## rhombohedral CsB2NbO6 (space group R-3m)
GW (G0W0@HSE06) results
theoretical E_gap: 4.66 eV

## monoclinic Bi2Lu3SbO6 (space group C2/m)
r²SCAN results
atomic volume: 17.3 Å³/atom

## Ti2AgB2 (space group Cmmm)
GGA-PBEsol results
atomic volume: 11.6 Å³/atom

## rhombohedral BiLi2NaBr6 (space group R-3), +2.25% biaxial strain in the (0001) plane, other dimensions held
r2SCAN+SOC results
E(ε) − E(0): 4.077 meV/atom
⟨σ∥⟩ (tension positive): 0.936 GPa

## tetragonal Ni4Nb (space group I4/m)
HSE results
bulk elastic modulus: 222 GPa

## orthorhombic SnSr2O4 (space group Cmce), at 10 GPa
GGA-PBEsol results
lowest ω_opt(Γ) (< 0 if imaginary): 51.61 1/cm

## GaAl2BP4 (space group R3m), -1.2% biaxial strain in the (0001) plane
M05-2X results
theoretical E_gap: 3.77 eV

## trigonal InGeTe3 (space group P-31m)
r2SCAN+D3(BJ) results
atomic volume: 32.1 Å³/atom